Relaxed structures from a DFT study of a Mo vacancy near the interface of amorphous HfO2 on monolayer MoS2

They can include metastable forms and reference structures, such as a clean host or a free molecule. Learned potentials proposed many of the starting structures, and made any amorphous part.

A periodic cell (H8Hf46Mo15O96S32, charge -3, net moment 1 μB), relaxed in r2SCAN+rVV10:
197
Lattice="12.6898 0 0 0 10.9897 0 0 0 19.6023" pbc="T T T"
S 7.744 1.508 1.469
S 10.94 1.557 1.529
S 6.18 4.212 1.502
S 9.361 4.245 1.528
S 12.524 4.258 1.527
S 1.455 6.957 1.5
S 7.779 6.996 1.483
S 10.966 7.009 1.466
S 3.083 9.653 1.499
S 6.191 9.751 1.535
S 9.403 9.801 1.484
S 12.64 9.809 1.493
S 1.388 1.564 1.575
S 2.999 4.219 1.559
S 4.612 6.961 1.56
S 4.239 1.284 2.116
Mo 9.366 6.105 3.039
Mo 1.511 8.783 3.036
Mo 7.802 8.828 3.035
Mo 11.011 8.858 3
Mo 6.291 0.552 3.102
Mo 9.342 0.637 3.056
Mo 12.521 0.656 3.079
Mo 7.76 3.324 3.068
Mo 1.396 3.379 3.126
Mo 4.617 3.426 3.12
Mo 10.934 3.368 3.101
Mo 3.022 6.045 3.098
Mo 6.232 6.043 3.071
Mo 12.527 6.094 3.055
Mo 4.657 8.776 3.088
S 4.259 1.295 4.162
S 9.412 9.74 4.535
S 1.34 1.544 4.631
S 9.336 4.289 4.625
S 1.439 6.987 4.623
S 4.648 6.951 4.629
S 7.805 7.016 4.603
S 10.945 7.048 4.567
S 3.056 9.649 4.61
S 6.231 9.71 4.649
S 12.624 9.752 4.552
S 7.773 1.524 4.675
S 10.89 1.517 4.655
S 3.015 4.249 4.699
S 6.223 4.246 4.671
S 12.496 4.314 4.655
H 8.984 10.095 6.636
H 11.461 7.422 6.706
H 8.923 3.368 7.129
O 2.526 2.056 7.295
H 6.274 5.419 7.332
O 11.874 10.656 7.308
O 12.17 7.489 7.367
O 9.113 10.72 7.364
Hf 10.675 1.174 7.471
O 11.995 2.574 7.455
O 1.548 4.729 7.64
O 6.679 6.269 7.563
O 3.628 6.559 7.656
O 5.304 3.821 7.808
O 8.875 2.807 7.926
O 4.278 9.748 7.853
O 1.876 9.737 7.998
Hf 3.559 4.663 8.243
Hf 3.072 0.472 8.317
O 5.151 1.043 8.257
Hf 1.017 2.82 8.359
O 10.977 4.967 8.369
Hf 12.631 9.259 8.397
O 7.534 8.921 8.503
Hf 6.571 2.549 8.65
Hf 0.064 5.792 8.559
Hf 3.224 8.168 8.633
Hf 5.957 10.165 8.844
O 1.276 7.456 9.096
O 7.468 0.627 9.257
O 1.028 1.066 9.304
Hf 7.165 6.985 9.268
O 10.391 0.713 9.408
O 9.079 6.394 9.439
O 10.683 8.814 9.431
Hf 9.077 10.024 9.39
O 2.951 3.172 9.618
O 7.434 4.381 9.581
Hf 9.57 4.362 9.609
O 5.267 8.03 9.586
O 0.559 4.22 9.927
O 3.669 5.518 10.155
O 3.148 0.152 10.33
O 12.151 6.511 10.448
O 0.415 9.663 10.369
O 5.926 2.491 10.524
O 11.082 3.161 10.595
O 3.031 8.264 10.773
O 5.763 10.523 10.784
Hf 10.181 7.32 10.948
O 8.413 8.498 10.867
O 8.52 2.607 11.008
O 6.469 6.183 11.122
Hf 1.14 0.482 11.195
Hf 0.845 7.893 11.184
Hf 10.275 1.522 11.301
Hf 4.586 6.925 11.299
O 8.845 10.887 11.318
Hf 7.074 1.017 11.431
Hf 2.895 3.983 11.445
O 10.219 5.306 11.393
Hf 6.812 4.114 11.566
Hf 12.16 4.645 11.636
Hf 4.006 10.142 11.857
O 1.467 5.426 11.974
O 1.756 2.267 12.102
O 11.612 8.222 12.143
O 12.012 0.723 12.188
O 4.845 4.204 12.281
O 5.205 8.562 12.495
O 2.047 10.213 12.501
Hf 8.228 9.252 12.773
O 8.172 4.626 13.042
O 9.254 7.352 13.004
O 1.488 7.861 13.046
O 4.519 0.561 13.069
O 6.83 2.385 13.052
O 3.721 6.51 13.134
O 7.112 10.839 13.2
O 9.773 1.657 13.293
O 12.282 3.557 13.371
O 9.926 9.792 13.523
O 2.742 4.002 13.689
O 12.168 6.128 13.668
Hf 1.755 6.049 14.005
Hf 11.148 0.328 14.139
Hf 1.289 2.566 14.147
Hf 11.029 7.909 14.082
O 5.996 5.914 14.175
Hf 8.498 2.966 14.312
Hf 4.994 7.706 14.343
Hf 4.609 4.437 14.447
Hf 8.029 6.245 14.399
O 7.157 8.273 14.399
Hf 1.582 9.423 14.401
Hf 5.878 0.841 14.476
O 12.23 9.56 14.548
O 1.677 0.51 14.669
O 3.535 9.069 14.858
O 4.75 2.46 15.118
O 9.971 6.132 15.144
Hf 11.539 4.75 15.183
O 12.406 1.729 15.333
O 0.909 4.54 15.336
O 1.324 7.509 15.392
O 10.162 3.236 15.453
O 7.776 4.492 15.509
O 3.418 5.818 15.467
O 7.486 1.75 15.584
O 5.68 10.271 15.709
O 10.152 0.494 15.803
O 9.896 8.669 15.877
O 2.218 2.567 16.105
O 11.96 6.525 16.422
O 5.224 7.754 16.35
O 7.829 6.879 16.47
O 5.26 4.47 16.561
Hf 7.063 8.833 16.638
Hf 1.247 0.69 16.721
O 1.615 9.648 16.652
Hf 3.887 9.488 16.878
Hf 11.185 2.053 17.041
Hf 4.195 2.444 17.088
Hf 10.145 7.084 17.128
O 8.053 10.491 17.133
O 11.793 4.059 17.154
O 3.316 0.505 17.274
Hf 1.185 3.956 17.31
Hf 7.186 5.026 17.345
Hf 0.799 7.708 17.271
O 12.041 0.085 17.379
Hf 10.223 10.158 17.377
Hf 3.777 5.964 17.453
Hf 7.685 1.49 17.579
O 1.593 5.897 17.833
O 3.029 7.875 17.765
O 11.565 8.447 17.924
O 5.739 1.604 17.957
O 0.488 2.177 17.983
O 3.212 3.978 18.02
O 7.861 3.387 18.09
O 9.719 1.208 18.179
O 9.131 5.635 18.224
O 8.892 8.479 18.242
O 5.636 9.294 18.158
O 5.64 6.008 18.485
H 9.482 4.938 18.797
H 5.832 9.866 18.916
H 8.756 8.318 19.186
H 5.721 6.542 19.29

A periodic cell (H8Hf46Mo15O96S32, charge +3, net moment 1 μB), relaxed in r2SCAN+rVV10:
197
Lattice="12.6898 0 0 0 10.9897 0 0 0 19.6023" pbc="T T T"
S 11.299 1.316 1.342
S 0.276 4.141 1.355
S 9.737 4.075 1.437
S 11.375 6.832 1.417
S 0.349 9.549 1.398
S 8.127 1.316 1.509
S 3.504 4.07 1.536
S 1.924 6.818 1.508
S 8.142 6.822 1.523
S 9.789 9.569 1.472
S 1.903 1.322 1.573
S 6.572 4.078 1.562
S 5.015 6.856 1.643
S 6.591 9.566 1.609
S 3.494 9.653 1.723
S 4.93 1.243 1.8
Mo 0.198 0.495 2.834
Mo 1.756 3.183 2.89
Mo 11.38 3.161 2.934
Mo 9.794 0.421 3.007
Mo 0.27 5.911 2.997
Mo 9.79 5.908 2.995
Mo 1.9 8.64 3.044
Mo 11.42 8.666 2.972
Mo 5.048 3.131 3.146
Mo 8.197 3.157 3.053
Mo 3.435 5.889 3.134
Mo 6.612 5.9 3.146
Mo 8.231 8.645 3.089
Mo 6.659 0.394 3.176
Mo 5.075 8.629 3.218
S 11.43 1.367 4.497
S 0.247 4.029 4.522
S 9.84 4.075 4.546
S 11.38 6.824 4.52
S 0.325 9.711 4.492
S 8.302 1.356 4.644
S 3.316 3.951 4.62
S 1.801 6.815 4.625
S 8.268 6.802 4.635
S 9.883 9.568 4.557
S 6.653 4.059 4.683
S 5.026 6.756 4.739
S 6.711 9.531 4.721
S 3.236 0.523 4.769
S 5.232 1.343 4.933
S 3.465 9.371 4.908
O 2.613 0.92 6.061
H 11.119 8.099 6.721
H 8.502 10.009 6.751
H 8.768 3.476 7.146
O 11.687 10.735 7.114
O 11.935 7.925 7.204
O 11.734 2.571 7.341
O 8.941 10.641 7.324
Hf 10.417 1.162 7.443
H 6.06 5.49 7.429
O 6.559 6.323 7.517
O 3.279 6.618 7.615
O 5.068 3.968 7.839
O 8.67 2.855 7.886
O 4.114 9.888 7.86
O 1.081 4.913 7.974
O 1.738 9.935 7.951
O 2.435 2.761 8.225
Hf 3.268 4.729 8.236
Hf 2.878 0.692 8.331
O 4.945 1.194 8.262
O 10.918 4.939 8.411
Hf 12.362 6.243 8.354
O 7.341 8.97 8.53
Hf 12.52 9.601 8.481
Hf 3.022 8.304 8.587
Hf 6.392 2.68 8.656
Hf 0.39 3.036 8.701
Hf 5.803 10.291 8.838
O 0.985 7.755 8.989
O 7.316 0.726 9.206
O 0.76 1.098 9.242
O 10.323 0.663 9.348
Hf 6.985 7.009 9.277
O 8.939 6.395 9.439
O 10.56 8.803 9.447
Hf 8.942 9.993 9.407
O 5.036 8 9.524
O 7.264 4.456 9.59
Hf 9.404 4.369 9.659
O 3.477 5.205 10.177
O 3.008 0.254 10.288
O 11.153 3.147 10.379
O 12.094 6.438 10.377
O 5.797 2.557 10.537
O 0.9 3.73 10.547
O 0.277 9.783 10.48
O 2.809 8.227 10.687
O 5.651 10.578 10.771
O 8.513 2.697 10.915
O 8.285 8.51 10.866
Hf 10.027 7.298 10.972
O 6.235 6.228 11.109
Hf 1.038 0.58 11.226
Hf 10.212 1.57 11.244
Hf 0.676 7.938 11.185
Hf 4.344 6.938 11.26
O 8.761 10.947 11.267
Hf 6.987 1.079 11.398
O 10.141 5.256 11.392
Hf 6.614 4.188 11.609
Hf 2.644 4.015 11.735
Hf 12.109 4.654 11.722
Hf 3.894 10.237 11.863
O 1.334 5.58 12.05
O 11.479 8.189 12.109
O 11.932 0.84 12.199
O 1.892 2.167 12.329
O 4.711 4.208 12.402
O 4.975 8.568 12.433
O 1.956 10.306 12.51
Hf 8.122 9.31 12.768
O 4.442 0.648 13.027
O 6.777 2.443 12.996
O 8.025 4.72 13.021
O 9.146 7.398 13
O 1.344 7.955 13.049
O 3.582 6.531 13.141
O 9.68 1.744 13.223
O 7.003 10.898 13.153
O 12.241 3.572 13.393
O 9.827 9.856 13.5
O 12.047 6.162 13.705
O 2.573 4.127 13.785
Hf 11.015 0.411 14.142
Hf 1.607 6.16 14.078
Hf 10.917 7.979 14.084
O 5.873 5.978 14.237
Hf 1.218 2.562 14.272
Hf 8.421 3.059 14.267
Hf 4.858 7.761 14.329
Hf 7.912 6.319 14.405
O 7.025 8.345 14.359
Hf 1.463 9.508 14.414
Hf 5.78 0.927 14.451
Hf 4.494 4.518 14.519
O 12.11 9.65 14.521
O 1.624 0.551 14.771
O 3.408 9.113 14.869
O 4.632 2.521 15.153
Hf 11.429 4.822 15.249
O 9.86 6.215 15.158
O 12.318 1.753 15.392
O 10.074 3.288 15.449
O 0.786 4.614 15.421
O 1.154 7.609 15.423
O 7.397 1.837 15.517
O 7.688 4.558 15.513
O 3.302 5.933 15.513
O 5.571 10.368 15.684
O 10.039 0.575 15.821
O 9.799 8.753 15.878
O 2.116 2.625 16.192
O 5.117 7.86 16.362
O 11.834 6.562 16.496
O 7.709 6.973 16.473
O 5.139 4.526 16.628
Hf 6.937 8.94 16.586
O 1.501 9.696 16.713
Hf 1.145 0.726 16.811
Hf 3.764 9.54 16.88
Hf 11.084 2.106 17.071
Hf 4.099 2.482 17.136
Hf 10.008 7.154 17.127
O 11.668 4.096 17.23
O 7.94 10.575 17.154
Hf 7.067 5.104 17.326
Hf 0.659 7.775 17.311
O 3.213 0.556 17.365
Hf 1.066 4.024 17.38
Hf 10.106 10.216 17.374
O 11.919 0.148 17.457
Hf 7.615 1.595 17.491
Hf 3.655 6.027 17.488
O 1.472 5.972 17.918
O 2.944 7.946 17.852
O 5.682 1.619 17.957
O 11.437 8.511 17.972
O 0.403 2.231 18.095
O 7.711 3.477 18.145
O 3.107 4.04 18.094
O 9.602 1.302 18.222
O 9.025 5.697 18.244
O 5.533 9.455 18.177
O 8.769 8.555 18.258
O 5.548 6.163 18.515
H 9.415 4.885 18.593
H 5.728 10.32 18.57
H 5.71 7.049 18.866
H 8.63 8.347 19.188

A periodic cell (H8Hf46Mo15O96S32, charge +3, net moment 1 μB), relaxed in r2SCAN+rVV10:
197
Lattice="12.6898 0 0 0 10.9897 0 0 0 19.6023" pbc="T T T"
S 1.486 1.538 1.309
S 11.082 1.444 1.428
S 0.035 4.243 1.45
S 7.884 1.401 1.537
S 9.504 4.174 1.475
S 7.922 6.905 1.535
S 11.172 6.939 1.462
S 0.186 9.693 1.485
S 9.586 9.666 1.492
S 3.247 4.114 1.64
S 6.324 4.144 1.608
S 1.715 6.935 1.585
S 6.355 9.66 1.638
S 4.784 6.932 1.679
S 4.643 1.338 1.914
S 3.28 9.817 1.897
Mo 0.051 0.641 2.935
Mo 9.558 0.509 3.026
Mo 1.503 3.204 3.023
Mo 11.115 3.286 2.998
Mo 9.564 6.01 3.027
Mo 11.225 8.78 3.01
Mo 7.969 3.245 3.087
Mo 0.05 6.032 3.054
Mo 8.011 8.734 3.099
Mo 6.432 0.464 3.224
Mo 4.841 3.198 3.238
Mo 3.221 5.961 3.197
Mo 6.398 5.981 3.169
Mo 1.716 8.735 3.161
Mo 4.874 8.708 3.276
O 1.275 1.629 4.082
S 11.136 1.457 4.546
S 9.583 4.191 4.598
S 12.671 4.181 4.586
S 11.144 6.944 4.557
S 9.659 9.656 4.566
S 0.122 9.799 4.56
S 8.078 1.433 4.667
S 3.123 4.036 4.71
S 6.457 4.154 4.726
S 1.601 6.888 4.702
S 8.045 6.905 4.653
S 4.837 6.822 4.78
S 6.517 9.612 4.764
S 5.109 1.442 5.076
S 3.313 9.383 5.066
S 3.271 0.473 5.292
H 11.253 8.037 6.711
H 8.912 9.946 6.726
H 8.871 3.484 7.16
O 12.064 7.889 7.211
O 11.692 10.688 7.159
O 11.817 2.54 7.357
H 6.15 5.474 7.387
O 8.931 10.667 7.365
Hf 10.47 1.159 7.486
O 6.7 6.272 7.486
O 3.336 6.545 7.575
O 5.153 3.95 7.823
O 8.761 2.861 7.898
O 1.844 9.911 7.891
O 1.163 4.852 7.991
O 4.231 9.82 7.989
O 2.51 2.662 8.107
O 5.043 1.189 8.222
Hf 3.341 4.672 8.203
Hf 2.987 0.619 8.358
O 10.989 4.935 8.404
Hf 12.461 6.202 8.366
Hf 12.634 9.578 8.478
Hf 3.136 8.207 8.604
O 7.419 8.918 8.603
Hf 6.485 2.695 8.665
Hf 0.501 2.964 8.686
Hf 5.974 10.352 8.771
O 1.096 7.723 8.996
O 7.42 0.779 9.222
O 0.847 1.027 9.239
Hf 7.053 6.934 9.276
O 10.391 0.652 9.389
O 10.663 8.778 9.45
Hf 9.052 9.952 9.443
O 9.032 6.374 9.466
O 5.071 7.716 9.5
O 7.339 4.46 9.594
Hf 9.495 4.363 9.668
O 3.545 5.125 10.152
O 3.098 0.257 10.296
O 11.223 3.131 10.39
O 12.199 6.4 10.384
O 5.862 2.549 10.539
O 0.991 3.653 10.542
O 0.383 9.743 10.476
O 2.924 8.178 10.71
O 5.743 10.52 10.704
O 8.574 2.701 10.945
O 8.415 8.495 10.902
Hf 10.124 7.269 10.998
Hf 1.113 0.545 11.241
O 6.369 6.198 11.175
Hf 0.78 7.901 11.191
Hf 10.272 1.565 11.268
Hf 4.447 6.819 11.291
O 8.824 10.938 11.279
Hf 7.037 1.054 11.408
O 10.237 5.231 11.411
Hf 6.717 4.163 11.627
Hf 2.731 3.955 11.733
Hf 12.204 4.615 11.721
Hf 3.991 10.171 11.829
O 1.443 5.532 12.045
O 11.582 8.161 12.118
O 12.007 0.81 12.196
O 1.981 2.117 12.344
O 4.792 4.256 12.389
O 5.084 8.518 12.405
O 2.059 10.266 12.5
Hf 8.22 9.289 12.788
O 4.568 0.6 12.969
O 6.841 2.421 13.009
O 9.245 7.367 13.024
O 8.115 4.689 13.05
O 1.431 7.916 13.055
O 9.757 1.714 13.245
O 3.671 6.524 13.221
O 7.088 10.872 13.158
O 12.327 3.532 13.387
O 9.928 9.826 13.505
O 12.136 6.123 13.698
O 2.665 4.084 13.781
Hf 1.7 6.12 14.089
Hf 11.017 7.944 14.098
Hf 11.105 0.382 14.15
Hf 1.304 2.531 14.279
Hf 8.495 3.027 14.29
O 5.955 5.968 14.277
Hf 4.975 7.776 14.327
Hf 8 6.29 14.425
O 7.125 8.325 14.374
Hf 1.555 9.471 14.412
Hf 5.851 0.901 14.451
Hf 4.571 4.512 14.546
O 12.204 9.62 14.529
O 1.707 0.518 14.769
O 3.501 9.095 14.868
O 4.706 2.495 15.152
Hf 11.508 4.788 15.243
O 9.943 6.176 15.174
O 12.399 1.719 15.39
O 0.862 4.57 15.416
O 1.263 7.575 15.428
O 7.466 1.8 15.529
O 10.154 3.254 15.454
O 7.768 4.527 15.537
O 3.337 5.83 15.573
O 5.657 10.328 15.67
O 10.12 0.541 15.825
O 9.894 8.72 15.886
O 2.198 2.591 16.198
O 5.196 7.833 16.369
O 11.926 6.551 16.468
O 7.793 6.948 16.487
Hf 7.016 8.912 16.606
O 5.222 4.492 16.654
O 1.583 9.662 16.714
Hf 1.222 0.693 16.808
Hf 3.839 9.501 16.886
Hf 11.162 2.081 17.073
Hf 4.175 2.449 17.145
Hf 10.1 7.122 17.136
O 11.74 4.084 17.225
O 8.02 10.548 17.166
Hf 7.145 5.081 17.35
Hf 0.746 7.741 17.316
O 3.288 0.522 17.366
Hf 1.143 3.997 17.376
Hf 10.187 10.188 17.38
O 11.998 0.114 17.46
Hf 7.688 1.568 17.507
Hf 3.728 5.979 17.526
O 1.541 5.936 17.945
O 3.02 7.909 17.863
O 5.754 1.573 17.964
O 11.53 8.47 17.985
O 0.454 2.211 18.064
O 3.179 3.993 18.118
O 9.677 1.28 18.223
O 7.772 3.449 18.17
O 5.604 9.451 18.176
O 9.104 5.674 18.259
O 8.861 8.525 18.262
H 5.789 10.33 18.544
H 9.493 4.865 18.614
O 5.623 6.127 18.552
H 5.785 6.996 18.942
H 8.721 8.322 19.192

A periodic cell (H8Hf46Mo15O96S32, charge +1, net moment 1 μB), relaxed in r2SCAN+rVV10:
197
Lattice="12.6898 0 0 0 10.9897 0 0 0 19.6023" pbc="T T T"
S 1.496 1.591 1.313
S 11.083 1.488 1.449
S 9.509 4.205 1.499
S 0.051 4.275 1.471
S 11.19 6.979 1.475
S 0.226 9.745 1.499
S 9.602 9.705 1.51
S 7.865 1.422 1.567
S 6.32 4.155 1.629
S 7.937 6.941 1.557
S 1.738 6.963 1.592
S 3.263 4.166 1.655
S 4.809 6.988 1.708
S 6.382 9.692 1.673
S 4.603 1.327 1.928
S 3.31 9.896 1.965
Mo 0.083 0.713 2.935
Mo 9.56 0.552 3.046
Mo 1.545 3.265 3.038
Mo 11.124 3.325 3.018
Mo 9.58 6.046 3.043
Mo 11.253 8.825 3.018
Mo 7.97 3.272 3.108
Mo 0.063 6.067 3.064
Mo 8.038 8.764 3.128
Mo 3.238 6 3.217
Mo 6.415 5.999 3.186
Mo 1.763 8.753 3.166
Mo 6.428 0.465 3.265
Mo 4.82 3.226 3.258
Mo 4.93 8.755 3.321
O 1.319 1.648 4.075
S 0.172 9.859 4.546
S 11.145 1.495 4.562
S 9.589 4.225 4.613
S 12.688 4.221 4.599
S 11.164 6.988 4.561
S 9.693 9.697 4.578
S 8.077 1.463 4.696
S 3.129 4.092 4.739
S 6.455 4.172 4.745
S 1.611 6.919 4.713
S 8.064 6.927 4.668
S 4.866 6.85 4.799
S 6.561 9.64 4.813
S 5.045 1.46 5.061
S 3.326 9.399 5.076
S 3.243 0.469 5.431
H 11.386 8.06 6.59
H 8.865 9.938 6.714
H 8.835 3.498 7.133
O 12.099 7.914 7.224
O 11.678 10.689 7.181
H 6.157 5.505 7.313
Hf 10.436 1.147 7.414
O 11.767 2.543 7.407
O 8.885 10.633 7.384
O 6.735 6.268 7.479
O 3.294 6.523 7.565
O 5.139 3.962 7.83
O 8.732 2.904 7.898
O 1.86 9.884 7.901
O 1.133 4.822 8.015
O 2.491 2.637 8.12
O 4.254 9.79 8.08
O 5.04 1.207 8.202
Hf 3.316 4.651 8.169
Hf 3 0.601 8.325
Hf 12.454 6.202 8.342
O 10.956 4.97 8.379
Hf 12.652 9.591 8.482
Hf 6.477 2.724 8.648
Hf 3.136 8.17 8.611
O 7.403 8.9 8.639
Hf 0.484 2.932 8.696
Hf 6.024 10.403 8.697
O 1.099 7.703 9.016
O 7.422 0.83 9.221
O 0.815 0.982 9.229
Hf 7.035 6.913 9.274
O 10.343 0.67 9.351
Hf 9.065 9.937 9.44
O 9.024 6.375 9.477
O 5.035 7.566 9.49
O 10.673 8.776 9.466
Hf 9.486 4.368 9.639
O 7.323 4.479 9.598
O 3.513 5.09 10.133
O 3.089 0.264 10.285
O 11.214 3.137 10.365
O 12.192 6.379 10.37
O 5.85 2.561 10.53
O 0.395 9.72 10.491
O 0.976 3.609 10.559
O 5.752 10.503 10.64
O 2.937 8.156 10.724
O 8.563 2.714 10.941
O 8.432 8.493 10.915
Hf 10.124 7.257 11
Hf 1.122 0.527 11.232
Hf 10.255 1.565 11.233
O 6.393 6.2 11.212
Hf 0.785 7.87 11.184
Hf 4.452 6.75 11.304
O 8.808 10.941 11.264
Hf 7.008 1.048 11.389
O 10.231 5.218 11.408
Hf 6.724 4.161 11.622
Hf 2.717 3.934 11.717
Hf 12.194 4.605 11.71
Hf 4 10.144 11.773
O 1.443 5.527 12.031
O 11.591 8.137 12.115
O 11.997 0.81 12.159
O 1.992 2.094 12.348
O 4.78 4.311 12.357
O 5.096 8.5 12.378
O 2.085 10.257 12.495
Hf 8.223 9.286 12.787
O 4.612 0.578 12.904
O 6.826 2.423 12.997
O 8.118 4.682 13.049
O 9.252 7.356 13.028
O 1.43 7.905 13.052
O 9.753 1.712 13.222
O 7.099 10.873 13.15
O 3.668 6.533 13.261
O 12.327 3.522 13.372
O 9.938 9.818 13.483
O 12.135 6.111 13.699
O 2.662 4.079 13.764
Hf 11.106 0.383 14.123
Hf 1.695 6.111 14.09
Hf 11.021 7.935 14.098
Hf 1.304 2.524 14.271
Hf 8.488 3.014 14.279
O 5.952 5.979 14.279
Hf 4.994 7.804 14.315
Hf 5.842 0.888 14.437
Hf 8 6.283 14.425
O 7.138 8.319 14.372
Hf 1.557 9.461 14.4
Hf 4.562 4.529 14.547
O 12.208 9.62 14.503
O 1.707 0.508 14.755
O 3.494 9.083 14.866
O 4.69 2.486 15.119
Hf 11.502 4.776 15.243
O 9.942 6.161 15.175
O 12.392 1.709 15.361
O 10.148 3.24 15.436
O 0.855 4.552 15.408
O 1.247 7.565 15.424
O 7.459 1.782 15.511
O 7.759 4.516 15.523
O 3.303 5.786 15.593
O 5.65 10.297 15.632
O 10.119 0.524 15.793
O 9.91 8.699 15.867
O 2.191 2.58 16.182
O 5.185 7.819 16.361
O 11.924 6.53 16.474
O 7.794 6.935 16.484
O 5.22 4.477 16.625
Hf 7.002 8.889 16.628
O 1.578 9.649 16.704
Hf 1.22 0.68 16.794
Hf 3.829 9.484 16.886
Hf 11.159 2.063 17.056
Hf 4.169 2.441 17.122
Hf 10.101 7.113 17.14
O 8.017 10.53 17.113
O 11.731 4.068 17.211
O 3.286 0.51 17.335
Hf 0.744 7.729 17.321
O 11.997 0.093 17.419
Hf 1.136 3.98 17.374
Hf 7.151 5.061 17.351
Hf 10.185 10.178 17.364
Hf 7.684 1.543 17.495
Hf 3.716 5.958 17.539
O 3.003 7.891 17.845
O 5.748 1.559 17.912
O 1.532 5.919 17.936
O 0.435 2.19 18.023
O 11.527 8.464 17.966
O 7.794 3.422 18.126
O 3.17 3.972 18.099
O 9.677 1.24 18.188
O 9.095 5.663 18.245
O 8.859 8.528 18.249
O 5.587 9.457 18.16
O 5.614 6.049 18.535
H 5.76 10.311 18.585
H 9.476 4.901 18.7
H 5.751 6.716 19.22
H 8.742 8.374 19.194
